monoclinic CaP2 (P2_1/m, monoclinic) by DFT-PBEsol -> Poisson's ratio (Hill) 0.297, polycrystalline longitudinal sound velocity 5.586 km s⁻¹, transverse acoustic velocity v_T in polycrystalline form 3.003 km s⁻¹, Debye temperature from elastic wave velocities 371.6 K
cubic AlCuRu (F-43m, cubic) by DFT-PBEsol -> Poisson's ratio (Hill) 0.454
triclinic Bi2O5Rb2 (P1, triclinic) by DFT-r2SCAN -> Poisson's ratio (Hill) 0.276, polycrystalline longitudinal sound velocity 2.842 km s⁻¹, transverse acoustic velocity v_T in polycrystalline form 1.580 km s⁻¹, Debye temperature from elastic wave velocities 190.4 K
cubic CrGaV6 (Pm-3, cubic) by DFT-r2SCAN -> Poisson's ratio (Hill) 0.321, polycrystalline longitudinal sound velocity 6.707 km s⁻¹, transverse acoustic velocity v_T in polycrystalline form 3.441 km s⁻¹, Debye temperature from elastic wave velocities 487.2 K
cubic Ir3Mn4PtSn4 (P-43m, cubic) by DFT-r2SCAN (remark: not the ground state) -> Poisson's ratio (Hill) 0.377, polycrystalline longitudinal sound velocity 4.058 km s⁻¹, transverse acoustic velocity v_T in polycrystalline form 1.802 km s⁻¹, Debye temperature from elastic wave velocities 224.8 K
cubic Be3HgS4 (P-43m, cubic) by DFT-HSE06 -> Poisson's ratio (Hill) 0.287, polycrystalline longitudinal sound velocity 5.741 km s⁻¹, transverse acoustic velocity v_T in polycrystalline form 3.137 km s⁻¹, Debye temperature from elastic wave velocities 405.9 K
tetragonal Cu2TaTi3 (P4/mmm, tetragonal) by DFT-r2SCAN -> Poisson's ratio (Hill) 0.409, polycrystalline longitudinal sound velocity 4.735 km s⁻¹, transverse acoustic velocity v_T in polycrystalline form 1.860 km s⁻¹, Debye temperature from elastic wave velocities 252.1 K
MgSc3S (Pm-3m) by HISS -> Poisson's ratio (Hill) 0.207
monoclinic Co2Ni3 (C2/m, monoclinic) by DFT-PBEsol -> Poisson's ratio (Hill) 0.282, polycrystalline longitudinal sound velocity 6.493 km s⁻¹, transverse acoustic velocity v_T in polycrystalline form 3.578 km s⁻¹, Debye temperature from elastic wave velocities 544.0 K
cubic BiCLa3 (Pm-3m, cubic) by SOGGA -> Poisson's ratio (Hill) 0.245, polycrystalline longitudinal sound velocity 3.944 km s⁻¹, transverse acoustic velocity v_T in polycrystalline form 2.292 km s⁻¹, Debye temperature from elastic wave velocities 252.3 K
orthorhombic Co7Fe2Si3 (Immm, orthorhombic) by DFT-r2SCAN -> Poisson's ratio (Hill) 0.286, polycrystalline longitudinal sound velocity 7.104 km s⁻¹, transverse acoustic velocity v_T in polycrystalline form 3.887 km s⁻¹, Debye temperature from elastic wave velocities 584.2 K
trigonal GeSnV (P3_212, trigonal) by DFT-HSE06 -> Poisson's ratio (Hill) 0.239, polycrystalline longitudinal sound velocity 5.261 km s⁻¹, transverse acoustic velocity v_T in polycrystalline form 3.081 km s⁻¹, Debye temperature from elastic wave velocities 395.5 K
monoclinic strontium tungstate (SrWO4) (P2/c, monoclinic) by DFT-r2SCAN -> Poisson's ratio (Hill) 0.343, polycrystalline longitudinal sound velocity 4.456 km s⁻¹, transverse acoustic velocity v_T in polycrystalline form 2.178 km s⁻¹, Debye temperature from elastic wave velocities 301.9 K
cubic CSnTi3 (Pm-3m, cubic) by DFT-PBEsol -> Poisson's ratio (Hill) 0.378, polycrystalline longitudinal sound velocity 5.967 km s⁻¹, transverse acoustic velocity v_T in polycrystalline form 2.642 km s⁻¹, Debye temperature from elastic wave velocities 361.8 K
cubic FeIrV6 (Pm-3, cubic) by DFT-PBEsol -> Poisson's ratio (Hill) 0.288, polycrystalline longitudinal sound velocity 6.725 km s⁻¹, transverse acoustic velocity v_T in polycrystalline form 3.672 km s⁻¹, Debye temperature from elastic wave velocities 522.8 K
cubic AgBa3Sr (Pm-3m, cubic) by DFT-PBEsol -> Poisson's ratio (Hill) 0.268
cubic ordered Mg0.75Hg0.25Se (P-43m, cubic) by PET-OMat-S (machine-learned potential) -> Poisson's ratio (Hill) 0.349, polycrystalline longitudinal sound velocity 3.783 km s⁻¹, transverse acoustic velocity v_T in polycrystalline form 1.820 km s⁻¹, Debye temperature from elastic wave velocities 201.0 K
cubic InRh4Se8 (F-43m, cubic) by DFT-PBEsol -> Poisson's ratio (Hill) 0.412
cubic CFe7InN (F-43m, cubic) by DFT-r2SCAN -> Poisson's ratio (Hill) 0.317, polycrystalline longitudinal sound velocity 6.108 km s⁻¹, transverse acoustic velocity v_T in polycrystalline form 3.160 km s⁻¹, Debye temperature from elastic wave velocities 465.7 K
cubic AgHf2S4 (Fd-3m, cubic) by HISS -> Poisson's ratio (Hill) 0.381
cubic ordered Sr0.75Ca0.25O (Pm-3m, cubic) by DFT-PBEsol -> Poisson's ratio (Hill) 0.234, polycrystalline longitudinal sound velocity 6.225 km s⁻¹, transverse acoustic velocity v_T in polycrystalline form 3.670 km s⁻¹, Debye temperature from elastic wave velocities 478.8 K
rhombohedral gallium fluoride (GaF3) (R-3m, rhombohedral) by DFT-PBEsol (remark: doubtful: two programs disagree under PBEsol) -> Poisson's ratio (Hill) 0.291, polycrystalline longitudinal sound velocity 7.106 km s⁻¹, transverse acoustic velocity v_T in polycrystalline form 3.856 km s⁻¹
triclinic AgAs2CuO4 (P1, triclinic) by DFT-r2SCAN (remark: doubtful: two programs disagree under PBEsol) -> Poisson's ratio (Hill) 0.273, polycrystalline longitudinal sound velocity 3.276 km s⁻¹, transverse acoustic velocity v_T in polycrystalline form 1.829 km s⁻¹, Debye temperature from elastic wave velocities 240.8 K
trigonal manganese ditelluride (MnTe2) (P-3m1, trigonal) by rVV10 -> Poisson's ratio (Hill) 0.320